DFT results

ScAu2FeO4 (space group C2/m), -1% biaxial strain in the (001) plane | DFT-PBE | total magnetic moment per atom: 0.00 μB/atom
Co1 Nb1 (space group Pm3̄m, No. 221) | DFT-PBEsol | total magnetic moment per atom: 0.85 μB/atom